ωB97M-V/SMD//B3LYP-D4 gives the first transition state in the aqueous cleavage of the Sc-N bond of ScF2(H2O)-NHSc(OH)2(H2O) (a cluster model of ScN) by HF2⁻ (3 further explicit waters, etchant at 1 mol/L, a path on which the metal first binds the new group; at this point: Sc-F forms) a Sc-N WBO (bond to leaving group) of 0.45, a net atomic charge of the scandium centre from intrinsic atomic orbitals of 1.47 e, an intrinsic atomic orbital (IAO) charge of the departing nitrogen of -1.03 e and a Wiberg bond index of the forming Sc–F bond of 0.10.

RPBE on r2SCAN geometries predicts that Rh on Zr's site in ZrSi2 [Cmcm] (rich limits set by the pure elements or spontaneous vacancies, ignoring other compounds) (remark: not checked against measurements) has a heat of solution of bulk rhodium at the Zr-rich limit of 1.71 eV and a heat of solution of bulk rhodium at the Si-rich limit of 0.05 eV.

transition-state theory on HSE06-D3(BJ)//r2SCAN+rVV10 gives the etch step CH3Cl(g) → CH3 (on 1 O) + Cl (on 1 Ti), with the surface's Ti-O parted (CH3Cl breaking its C-Cl bond) on anatase TiO₂(001) without adsorbates (cell area 1.28 nm²) (remark: not checked against measurements; the surface is metastable, as it has a lower form) a log10 of the rate of passing over the activation barrier in s⁻¹ per available site, gas reactant at 1 Torr, 25 °C of -3.4, a log10 of the rate of passing over the activation barrier in s⁻¹ per available site, gas reactant at 1 Torr, 250 °C of -1.2, a log10 of the rate of passing over the activation barrier in s⁻¹ per available site, gas reactant at 1 Torr, 600 °C of 0.1, a log10 k_ads→TS (s⁻¹) at 25 °C, adsorbed state as reactant of -2.4, a log10 k_ads→TS (s⁻¹) at 250 °C, adsorbed state as reactant of 3.8 and a log10 k_ads→TS (s⁻¹) at 600 °C, adsorbed state as reactant of 7.1.

HSE06 + one-dimensional multiphonon theory predicts that a Hg atom occupying an In lattice site in c-In₂O₃ (In site with 6 O ligands, mean bond length 2.19 Å, net spin moment 1 μB when the charge is 0 and 0 μB when it is -1) (remark: other routes probably dominate; such values missed their lab check badly, and real capture can be far faster) has an electron-capture cross section of the 0 charge state at 300 K, direct multiphonon process of 4.5e-20 cm², an electron-capture cross section of the 0 charge state at 150 K, direct multiphonon process of 6.7e-20 cm², an electron-capture cross section of the 0 charge state at 450 K, direct multiphonon process of 3.4e-20 cm², an electron capture coefficient C_n at 300 K by direct multiphonon capture, initial charge state 0 of 1.1e-12 cm³/s and an apparent activation energy for thermally activated electron capture, from σ_n(T) near 300 K, capture at charge 0 of -0.02 eV.

r2SCAN meta-GGA gives S diffusion in bulk hcp Ru (remark: this method missed its lab check) an energy of substitutional S relative to the lowest-energy S configuration there of 0.00 eV, an energy difference between the substitutional S–vacancy pair on Ru sites and the most stable state of S there of 1.75 eV and a relative energy of the S interstitial or interstitialcy, referenced to the most stable S state there of 2.09 eV.

PBE0-D3(BJ)/SMD//B3LYP-D4 predicts that the reaction of the silicon oxynitride model cluster Si(OSiH₃)₂(NH₂)-NHSiH₃ with aqueous H₂PO₄⁻ to break the Si–N bond (with 3 extra explicit water molecules and 1 M etchant, via an associative route) (remark: this method missed its lab check; no saddle was found, so a constrained structure stands in for it) has a G(TS1) − G(separated reactants) for Si–O formation at 25 °C of 39.9 kJ mol⁻¹.

r2SCAN+rVV10 predicts that the etch step (*Ge)(*Si)(*SiH)Ge(OH) + H2O(g) → (*Ge)(*Si)Ge(OH)2 + *SiH2 (H2O breaking the Ge-Si dimer bond) on Si₀.₅Ge₀.₅(100)-2×1 with one H saturating the dangling bond of each dimer atom (initial Ge coordination: O 1.81, Si 2.40, Si 2.48, Ge 2.45 Å, 2.48 Å bond broken, cell area 1.22 nm²) (remark: one random arrangement of the alloy) has a ZPE correction to E_a (adsorbed state → TS) of -0.03 eV, a ZPE correction to the transition-state energy relative to the separated reactants of 0.05 eV, a ΔZPE for reactant adsorption of 0.08 eV and a ZPE correction to the reaction energy (separated reactants → product) of 0.00 eV.

r2SCAN meta-GGA predicts that a K atom occupying a B lattice site in monoclinic Al₇BN₈ [Cm, #8] (alloy with an ordered atomic arrangement) has a number of unpaired electrons in the -1 charge state of 1 and a number of unpaired electrons in the -2 charge state of 0.0.

optB88-vdW//rev-vdW-DF2 gives the reaction Rh(EtCp)(chd)* + O* → Rh(cyclo[CH2CHCHCHCHCH])(EtCp)* + OH* on Rh(100) (chd: 1,3-cyclohexadiene) (remark: the same calculation in rev-vdW-DF2 missed its lab check) a ΔE‡ from the separately adsorbed reactants of 1.49 eV.

PBEsol on r2SCAN geometries gives an Ti atom inserted into amorphous Si₂N₂O (ground-state site in each structural model, averaged over models) (remark: not checked against measurements; a learned potential made the glass; the guest binds to a flaw of the glass in some cells; this method may prefer other sites) a (2+/1+) double donor level above the valence band of 0.79 eV and a (1+/0) donor level above the valence band of 2.03 eV.

ωB97X-D3(BJ) predicts that the transition state of the gas-phase ligand exchange Co(acac)2 + AlH(CH3)2 → CoH(acac) + Al(acac)(CH3)2 (quartet path, step 1 of 2; acac: acetylacetonate) has an Al-O internuclear distance for the bond formed in going from reactants to products of 1.94 angstrom and an Al-O MBO (bond formed on reaction) of 0.39.

TASK predicts that a gallium vacancy near the interface of HfO₂ with the (0001) surface of GaN (6.1 Å inside GaN from its Ga-polar (0001) interface with HfO₂ (interface 1), bonded to 4 N) (remark: one site in one model; the defect moves or rebonds away from this site; the same calculation in HSE06 missed its lab check) has a trap energy E_T − E_V for the +3/0 transition, with respect to the GaN valence band of 0.24 eV.

G0W0@ωB97X-D3(BJ)//ωB97X-D3(BJ) gives gaseous ZrCp(OH)2 (name: (cyclopentadienyl)dihydroxozirconium) (remark: not checked against measurements) a negative of the energy of occupied level 13 relative to vacuum, counted from the highest, degenerate levels grouped of 18.1 eV, a negative of the energy of occupied level 14 relative to vacuum, counted from the highest, degenerate levels grouped of 22.6 eV, a negative of the energy of occupied level 15 relative to vacuum, counted from the highest, degenerate levels grouped of 26.9 eV, a negative of the energy of occupied level 16 relative to vacuum, counted from the highest, degenerate levels grouped of 29.2 eV, a negative of the energy of occupied level 17 relative to vacuum, counted from the highest, degenerate levels grouped of 35.2 eV and a negative of the energy of occupied level 18 relative to vacuum, counted from the highest, degenerate levels grouped of 36.3 eV.

rev-vdW-DF2 predicts that a CH₃CCH₃ surface species on tetragonal MoSi₂(110) with Mo and Si in the outermost layer has a d_min(H–Mo), adsorbate H to surface Mo of 2.09 angstrom, a d_min(C–Si), adsorbate C to surface Si of 1.98 angstrom, a maximum C-H bond length within the adsorbate of 1.13 angstrom and a C-C bond length of the adsorbed species of 1.53 angstrom.

r2SCAN meta-GGA predicts that a Zn atom (bonded to 5 O; 3.17 Å from the defect) at an O vacancy holding one H (charge +1; as H on metal; the missing O was bonded to 1 In and 3 Zn; nearest metals Zn at 1.7 Å, Zn at 2.2 Å, In at 2.2 Å, Zn at 2.5 Å and Zn at 3.2 Å) in amorphous In-Zn oxide (In:Zn = 1:3) (remark: not checked against measurements; a learned potential made the glass; without the cell's charged background, about 0.2 eV higher per unit of positive charge; with the core hole its sign may differ) has a Zn 1s BE shift (initial state only) vs. mean Zn BE of the defect-free film of -0.13 eV and an initial-state chemical shift of the Zn 1s XPS binding energy from the same atom's defect-free value of 0.06 eV.

r2SCAN+rVV10//rev-vdW-DF2 gives the reaction Ni(tmeda)Cl2* + Si* → Ni(tmeda)Cl* + SiCl* on Ni/Si-terminated NiSi(111) precovered with 2.6 Si per nm² (1.54 nm² cell, tmeda: tetramethylethylenediamine) (remark: the same calculation in rev-vdW-DF2 missed its lab check on clean surfaces' barriers; an adsorbed state may be short-lived; further bonds break past the saddle) a ΔE‡ from the separately adsorbed reactants of 0.81 eV.

LAK on r2SCAN geometries predicts that an H atom (neighbours Ga at 1.53 Å (which has 3 O); nearest O at 2.14 and 2.80 Å) at an O vacancy with one H 3.1 Å away (charge -1; as H on metal; the missing O was bonded to 1 Ga and 2 Zn; the metals nearest to the vacant site are Zn at 1.6 Å, Ga at 1.6 Å, Zn at 2.2 Å, Zn at 2.6 Å and In at 3.3 Å) in a-InGaZnO (In:Ga:Zn = 2:1:1) (remark: such values missed their lab check, which had only other elements; a learned potential made the glass; the structure isn't a minimum in HSE06; it may ionize in a larger cell; metals trap two of the electrons, and in HSE06 such forms are almost never as stable as charge +1) has a C_Q(²H) of 0.083 MHz and an asymmetry parameter η of the electric field gradient tensor of 0.11.

transition-state theory on rev-vdW-DF2//r2SCAN+rVV10 predicts that the etch step (*O)2SiF2 + HF(g) + H2O(g) → (*O)SiF3 + *OH + H2O(g) (HF breaking the Si-O back bond, with H2O as the proton's relay; once the site has reacted with 1 HF) on α-quartz SiO₂(10-10) with 7.6 vicinal silanols per 100 Å² (in-plane cell area of 1.31 nm²) (remark: r2SCAN+rVV10 missed its lab check on barriers; a lower path may exist) has a log10 of the elementary-step rate constant in s⁻¹ from the adsorbed state at T = 25 °C of -9.4, a log10 of the elementary-step rate constant in s⁻¹ from the adsorbed state at T = 250 °C of -0.8 and a log10 of the elementary-step rate constant in s⁻¹ from the adsorbed state at T = 600 °C of 3.8.

DD-RSH-CAM predicts that Ir on In's site in InAl3As4 [P-43m] (an ordered alloy) has a d_NN(Ir–As) at q = +2 of 2.37 angstrom, a Δr(Ir) from the lattice site, q = +2 of 0.02 angstrom, a d_NN(Ir–As) at q = +1 of 2.38 angstrom, a Δr(Ir) from the lattice site, q = +1 of 0.07 angstrom, a d_NN(Ir–As) at q = 0 of 2.41 angstrom and a Δr(Ir) from the lattice site, q = 0 of 0.01 angstrom.

HSE06 hybrid DFT predicts that a Rh atom occupying a Hf lattice site in baddeleyite-type HfO₂ (charge -2, spin 1/2, about C1 symmetry, nucleus: O with 2 Hf at 2.00 to 2.09 Å and 1 Rh at 2.12 Å, 2.12 Å from the atom with the most spin) has a l = 1 component of the spin population in the atom's PAW sphere of 0.007 electrons.

PBEsol on rescaled r2SCAN geometries predicts that a freestanding 2.95 nm (001) film of tetragonal NbAs [I4₁md, #109] (asymmetric slab of 20 atomic layers, ordered N adlayer (8.3 atoms/nm²) on the Nb-terminated top surface, 300 K, transport along the higher-conductivity in-plane <100> direction) (remark: not checked against measurements) has a ballistic electrical conductance per unit transverse length of 8.87 G₀/nm, a conductance per unit cross-section in the ballistic limit of 0.235 ×10¹⁵ S/m², a conductance per unit cross section relative to bulk in the ballistic limit of 4.33, a conductivity relative to bulk at the same constant relaxation time of 3.46 and a G_bal/G_bal,clean along the same crystal direction of 0.985.

rev-vdW-DF2 predicts that Al(N(CH₃)₂)(Me-amd)* → Al(Me-amd)* + N(CH₃)₂* on the Al/Ru-terminated RuAl(110) surface (Me-amd: N,N'-dimethylacetamidinate) (remark: this method puts whole depositions too far uphill) has a ΔE of reaction with adsorbates at infinite separation of 0.47 eV.

PBEsol ΔSCF on r2SCAN+rVV10 geometries gives an N atom (in C6H17HfN2O; bonded to 2 C and Hf; accepting an H bond from O; one of 2 alike) of the adsorbed product of the step O-Hf(NEtMe)3* + H2O → O-Hf(NEtMe)2(OH)* + HNEtMe (earlier: Hf(NEtMe)4 binds at O-H and loses NEtMe as HNEtMe) on hexagonal La₂O₃(0001) hydroxylated to 10.0 OH groups/nm² (adsorption density 0.83 nm⁻²) (remark: not checked against measurements; one of several forms of this termination; the surface is metastable, as it has a lower form; the product may have lower forms; a little less sure, as it converged slowly) a N 1s CLS (reference: N bound to 2 C and 1 Hf in gas-phase TEMAHf) of -1.84 eV.

r2SCAN ΔSCF gives a Zn atom (neighbours O at 1.85, 1.90 and 1.95 Å; nearest metal Zn at 2.87 Å; 2.6 Å from the defect) at an O vacancy (charge +2; the missing O was bonded to 2 Ga and 2 Zn; nearest metals Zn at 2.1 Å, Ga at 2.2 Å, Ga at 2.5 Å, Zn at 2.6 Å and Zn at 3.1 Å) in a-GaZnO (Ga:Zn = 1:2) (remark: not checked against measurements; a learned potential made the glass; includes a lasting rearrangement of the glass; without the cell's charged background, about 0.2 eV higher per unit of positive charge) a ΔE_B(Zn 2p) with respect to the pristine-film Zn average of 0.68 eV.